First-principles data

At the HSE level, a defect pair of a substitutional Pt impurity and an O interstitial in Si (net spin 0 μB at charge 0 and 1 μB at charge -1) shows a generalised configuration coordinate offset ΔQ between the 0 and -1 charge states of 1.59 amu^½ Å and a largest single-atom relaxation between charge states 0 and -1 of 0.10 angstrom.
According to HSE06-D3(BJ)//r2SCAN+rVV10, the etch step (*O)2SiF2 + H(g) → (*O)SiHF2 + *O• (H• breaking the Si-O back bond, from the Si side; once the site has reacted with 1 HF) on OH-functionalized amorphous SiO2 at 4.1 OH/nm² (at a site with one Si that starts bonded to F at 1.57, F at 1.58, O at 1.60 and O at 1.61 Å, whose 1.61 Å bond breaks, 1.45 nm² cell) (remark: one patch of a glass that a learned potential made; one site of one small amorphous model; the surface is metastable, as it has a lower form) has a calculated thin-slab bandgap (before the etch step, surface states included) of 7.42 eV, a vacuum-referenced highest occupied eigenvalue of the slab prior to the step of -8.96 eV and a slab LUMO energy vs. vacuum before the reaction step of -1.54 eV.
At the rev-vdW-DF2 level, Si3H8* dissociation into SiH3SiH2SiH2* and H* on the Si-terminated (112) surface of tetragonal WSi2 with 18.5 preadsorbed W atoms per nm² (1.24 nm² cell) (remark: this method missed its lab check on clean surfaces' barriers; the layer is metastable; no saddle, as the path falls straight to the products; a reactant or product has no intact minimum; further bonds break past the saddle) shows an apparent activation energy along the proposed path, relative to the reactant in the gas phase of -6.86 eV.
At the LAK on r2SCAN geometries level, an O atom (bonded to 1 In and 3 Zn; 2.97 Å from the defect) at interstitial H (charge -1; as H on metal; nearest metals Zn at 1.7 Å, Zn at 1.8 Å, Zn at 2.9 Å, Zn at 2.9 Å and In at 3.1 Å) in amorphous In-Ga-Zn oxide (In:Ga:Zn = 5:1:6) (remark: such values missed their lab check; a learned potential made the glass; usually not the lowest form at this charge) shows an electric quadrupole coupling constant C_Q of the O-17 nucleus of 2.64 MHz.
According to r2SCAN on HSE06 geometries, O on N's site next to Y on Al's site in wurtzite AlN (space group P63mc) (charge 0, spin 1/2, about C1 symmetry, nucleus: N with 4 Al at 1.86 to 1.91 Å, 1.91 Å from the atom with the most spin) (remark: this charge is never the stable one) has a ¹⁴N quadrupole coupling constant e²qQ/h of -0.24 MHz and a spin density integrated over the atom's Voronoi cell of 0.077 electrons.
At the r2SCAN-D4//ωB97X-D3(BJ) level, the gas-phase protolysis TaH2Cp2F + HF → TaHCp2F2 + H2 (remark: the same calculation in ωB97M-V missed its lab check on activation energies) shows a ΔH‡(298 K) relative to separated reactants on the singlet surface of 25.6 kJ mol⁻¹.
At the r2SCAN+rVV10 level, one Br atom on free-standing graphene with a divacancy whose 4 rim atoms are replaced by N and O in turn (at the transition state for passing through) (remark: bonds of the sheet break open; within the noise) shows a 3rd highest guest harmonic frequency in the rigid-membrane approximation of 51 1/cm.
At the HISS level, Pd on Ga's site in zinc-blende GaP (space group F-43m) (net spin 2 μB at charge -1 and 1 μB at charge -2) (remark: the spin is unsure) shows a generalised configuration coordinate offset ΔQ between the -1 and -2 charge states of 2.23 amu^½ Å and a largest single-atom relaxation between charge states -1 and -2 of 0.10 angstrom.
According to HSE, Fe on Li's site in ferroelectric LiNbO3 (space group R3c) (remark: a charge may not be stable; a further charge may be stable; this method missed its lab check) has a lowest stable charge state of -1 e.
At the transition-state theory on HSE06-D3(BJ)//r2SCAN+rVV10 with a ωB97M-V cluster correction level, the reaction PCl3(g) → PCl2* + Cl* (dissociative adsorption) at two bonded surface atoms (bare Ge and bare Ge) on H-covered Ge(110) surface, apart from the reacting sites (1.36 nm² cell) (remark: r2SCAN+rVV10 missed its lab check on barriers; a lower path may exist) shows a log10(rate/s⁻¹) per free site from the gas at 1 Torr, 300 °C of 0.0, a log10(rate/s⁻¹) per free site from the gas at 1 Torr, 400 °C of 0.2, a log10(rate/s⁻¹) per free site from the gas at 1 Torr, 500 °C of 0.4, a lg(k/s⁻¹), adsorbed state → TS, at 300 °C of 7.2, a lg(k/s⁻¹), adsorbed state → TS, at 400 °C of 8.1 and a lg(k/s⁻¹), adsorbed state → TS, at 500 °C of 8.7.
According to r²SCAN, N on O's site next to Si on Zr's site in monoclinic ZrO2 (space group P21/c) (charge -1, at a 4-fold site of O, C1 symmetry, local vibrational mode: the highest of 3, mainly a stretch of O-Si) (remark: its lab check passed, but had no case like this) has a harmonic wavenumber ν̃ of 868 1/cm and a wavenumber ν̃ in the harmonic approximation (Si-30 replacing Si-28 on the defect's Si site) of 860 1/cm.
According to r2SCAN+rVV10, the etch step (*C)3Si• + SF6(g) → (*C)3SiF + SF5(g) (the dangling bond taking F from SF6) on 4H-SiC(0001) surface with each topmost Si atom terminated by one H atom (0.98 nm² cell) (remark: on the hexagonally stacked one of this polytype's two terraces) has a Si-F distance at the transition state (a bond that the reaction forms) of 2.46 Å, a scissile F–S bond length in the transition structure of 1.72 angstrom and a lower bound on the imaginary frequency of the transition state of 369 1/cm.
According to r2SCAN+rVV10, the added Zn atom (originally bonded to 5 F) carrying 1 HCOO (the surface has 1 F fewer) on ZnF2(110) with one added ZnF2 unit (1.65 nm² cell) has a Bader charge of the Zn atom of 1.46 e, an overall QTAIM (Bader) charge of the ligands of -0.66 e, an outward shift of the Zn atom of 0.37 angstrom, a shortest surface bond of the Zn atom of 1.86 angstrom and a remaining surface coordination of the Zn atom, ligands excluded of 3.
At the RPBE//rev-vdW-DF2 level, SiBr on Si-terminated ZrSi2(021) (cell axes c < a < b) (remark: the same calculation in rev-vdW-DF2 missed its lab check) shows a reaction energy to form it from the gases SiH4, HBr and H2 of -1.36 eV.
According to r2SCAN+rVV10, an I atom (bonded to Si; one of 2 alike) of intact adsorbed SiI4 on HfO2(-111) (monoclinic, hydroxylated, 2.3 terminal OH nm⁻² + 2.3 bridging OH nm⁻²) (coverage 0.76 per nm²) (remark: partly dissociated, with a bond stretched by over 18%; at best metastable, as a reacted form is lower) has an I-Si bond distance of 2.47 angstrom and a vertical position with respect to the top non-H surface atom prior to adsorption of 2.5 angstrom.
According to HSE06 on r2SCAN geometries, an O atom (bonded to 1 Ga and 2 Zn; 3.95 Å from the defect) at interstitial H (charge +1; as a hydroxyl; nearest metals Zn at 2.4 Å, Zn at 2.4 Å, Zn at 2.5 Å, Zn at 2.6 Å and Zn at 2.8 Å) in amorphous Ga-Zn-O with Ga:Zn = 1:5 (remark: such values missed their lab check; a learned potential made the glass; includes a lasting rearrangement of the glass) has an electric quadrupole coupling constant C_Q of the O-17 nucleus of 4.58 MHz.
At the RPBE on r2SCAN+rVV10 geometries level, a short-circuited Mo(110)/Hf0.5Zr0.5O2(001)/Mo(110) capacitor with a polar Pca2_1 film (8 cation planes thick, ordered alloy, bcc Mo strained to fit the film, abrupt single-domain model, polarization counted from cubic fluorite, with 1/2 N added for each outermost cation at its top interface, at the top electrode) (remark: the same calculation in r2SCAN+rVV10 missed its lab check; includes any change in the interface's bonding) shows an n-type Schottky barrier for P away from the electrode relative to P toward it of -0.26 eV.
According to transition-state theory with Eckart tunneling on PBE0-D3(BJ)//ωB97X-D3(BJ), the protonolysis reaction VCl4(g) + CH3OH(g) → V(CH3O)Cl3(g) + HCl(g) (remark: the same calculation in ωB97M-V missed its lab check on rates) has a base-10 logarithm of the limiting high-pressure rate constant k_∞ in cm³ molecule⁻¹ s⁻¹ at 100 °C of -15.1, a base-10 logarithm of the limiting high-pressure rate constant k_∞ in cm³ molecule⁻¹ s⁻¹ at 200 °C of -14.8, a base-10 logarithm of the limiting high-pressure rate constant k_∞ in cm³ molecule⁻¹ s⁻¹ at 300 °C of -14.5 and a base-10 logarithm of the limiting high-pressure rate constant k_∞ in cm³ molecule⁻¹ s⁻¹ at 400 °C of -14.3.
At the r²SCAN level, an O atom (bonded to 4 In; 3.32 Å from the defect) at interstitial H (charge -1; as a hydroxyl; nearest metals In at 2.6 Å, In at 2.6 Å, In at 2.7 Å, Ga at 3.1 Å and In at 3.1 Å) in amorphous oxide with a metal composition of In:Ga:Zn = 4:1:1 (remark: such values missed their lab check; a learned potential made the glass; metals trap two of the electrons, and in HSE06 such forms are almost never as stable as charge +1; includes a lasting rearrangement of the glass) shows an electric quadrupole coupling constant C_Q of the O-17 nucleus of -1.98 MHz and a η_Q of 0.83.
At the ωB97M-V//PBE0-D3(BJ) level, the gas-phase reaction CH3C(CH3)NCHCH2 → CH3C(CH3)NH + C2H2 (remark: not checked against measurements) shows a 298 K enthalpy of reaction of 142.7 kJ mol⁻¹.
At the TASK on r2SCAN geometries level, P4̅m2 InAlP2 with O at 3.4×10²⁰ cm⁻³ on 1.56% of P sites (ordered alloy, periodic array of neutral dopants, at the undoped r2SCAN lattice, no spin-orbit coupling) (remark: not checked against measurements; other states lie between the host-like edges; the band edge that is followed isn't the host's outermost in this method) shows a calculated doped-minus-undoped band gap difference using the host-like band edges of 0.056 eV.
At the LAK on r2SCAN geometries level, an In atom (bonded to 5 O; 2.95 Å from the defect) at an O vacancy holding one H (charge +1; as H on metal; the missing O was bonded to 4 In; nearest metals In at 2.0 Å, In at 2.1 Å, In at 2.2 Å, In at 2.9 Å and In at 3.5 Å) in In2O3 in the amorphous phase (remark: such values missed their lab check, which had only other elements; a learned potential made the glass) shows a nuclear quadrupole interaction constant C_Q(¹¹⁵In) of -358 MHz.
According to r²SCAN, a Ga atom (neighbours O at 1.83, 1.90, 2.12 and 2.24 Å; H at 1.58 Å; nearest metal Ga at 2.88 Å; 1.58 Å from the defect) at an O vacancy holding two H (charge +2; as one H on metal and a hydroxyl; the missing O was bonded to 3 Ga; nearest metals Ga at 1.9 Å, Ga at 2.2 Å, Ga at 2.3 Å, In at 3.5 Å and Ga at 3.7 Å) in amorphous In-Ga-O with In:Ga = 1:5 (remark: not checked against measurements; a learned potential made the glass; without the cell's charged background, about 0.2 eV higher per unit of positive charge; with the core hole its sign may differ) has a Ga 1s BE shift (initial state only) vs. mean Ga BE of the defect-free film of 0.36 eV and an initial-state ΔBE(Ga 1s) vs. the same atom without the defect of 0.06 eV.
At the optB88-vdW//rev-vdW-DF2 level, adsorbed H2O on Ru(10-15) bearing 1.2 preadsorbed 2,3-dimethylbutadiene (dmbd) molecules per nm² (1.69 nm² cell, dmbd: 2,3-dimethylbutadiene) (remark: the same calculation in rev-vdW-DF2 missed its lab check on clean surfaces; the clean surface's cell may differ in width) shows an E_ads − E_ads(clean surface), positive if weaker of 0.02 eV.
At the HSEsol level, a defect pair of a Ga-on-Mg substitution and a Li-on-Mg substitution in MgO (in its lowest form at each charge) (remark: the pair may not be bound; not checked against measurements) shows an algebraically smallest eigenvalue of P_ij, the elastic dipole tensor, in the -2 charge state with E_F at the valence-band edge (positive if the crystal expands) of 16.2 eV, a middle of the three eigenvalues of the elastic dipole P, charge state q = -2, Fermi level pinned at the VBM, P > 0 for expansion of 17.1 eV and a maximum eigenvalue of the elastic dipole tensor P_ij for q = -2 and E_F = E_VBM (positive = expansive) of 17.8 eV.
At the ωB97M-V with measured sublimation enthalpies level, the reaction Co(iPr-amd)2(g) + 3/2 chd(g) → Co(s) + 21/2 C2H4(g) + 4 HCN(g) (chd: 1,3-cyclohexadiene, iPr-amd: N,N'-diisopropylacetamidinate) (remark: this method missed its lab check) shows a heat of reaction at 298 K (ΔH) of 11.21 eV.
At the DD-RSH-CAM level, an Au-on-Sc substitution in monoclinic ScAl7N8 (space group Cm) (an ordered alloy) shows an Au–N nearest-neighbour bond length for charge +2 of 2.02 angstrom, a displacement of Au from the lattice site in charge state +2 of 0.04 angstrom, an Au–N nearest-neighbour bond length for charge +1 of 2.12 angstrom, a displacement of Au from the lattice site in charge state +1 of 0.06 angstrom, an Au–N nearest-neighbour bond length for charge 0 of 2.10 angstrom and a displacement of Au from the lattice site in charge state 0 of 0.13 angstrom.
According to HSE, Mg substituting for Hf near the a-HfO2/a-InGaZn4O7 interface (0.7 Å into the amorphous HfO2 from interface 1, at a site bonded to 5 O) (remark: one site in one model; shallow levels aren't counted) has a thermodynamically stable charge state with E_F at the valence band maximum of amorphous InGaZn4O7 of 2 e and a charge state of lowest formation energy at the conduction band minimum of amorphous InGaZn4O7 of -2 e.
At the optB88-vdW//rev-vdW-DF2 level, SiCl3N(CH3)2(ads) → SiCl2N(CH3)2(ads) + Cl(ads) on Si-terminated Mo5Si3(110) (remark: not checked against measurements) shows an energy change of the surface reaction, each species adsorbed on its own of -1.56 eV.
At the RPBE on r2SCAN geometries level, vacancy-assisted Os migration in cubic RuAl (space group Pm-3m) (on Ru's site, paired with a vacancy of Ru, rich limits set by the pure elements or spontaneous vacancies, ignoring other compounds) (remark: the same calculation in r2SCAN missed its lab check; diffusion in real samples may be far faster) shows a Q with thermal equilibrium vacancies (Ru-rich limit) of 4.01 eV and a Q with thermal equilibrium vacancies (Al-rich limit) of 2.74 eV.
According to rev-vdW-DF2, the elementary step SiH4(ads) + I(ads) → SiH3(ads) + HI(ads) on tetragonal MoSi2(112) (Si termination) precovered with 5.6 I nm⁻² (1.24 nm² cell) (remark: this method missed its lab check on clean surfaces' barriers; the surface itself rearranges; the layer rearranges into a higher form than its reference, and a lower one may exist; the search may have missed a lower arrangement of the layer) has an activation barrier from reactants adsorbed at infinite separation of 1.40 eV.
At the r2SCAN+rVV10 level, the ligand transfer F* + CF3COOH → CF3COO* + HF, which hands CF3COO to a top Zn atom (originally bonded to 4 F and 1 O) on surface-fluorinated wurtzite ZnO(10-10), θ(F) = 11.9 nm⁻² (1.34 nm² cell) (remark: the saddle may be that of another motion; the surface is metastable, as it has a lower form) shows a ZPE correction to E_a (from the adsorbed state) of -0.07 eV and a difference in zero-point vibrational energy between the transition state and the separated reactants of -0.02 eV.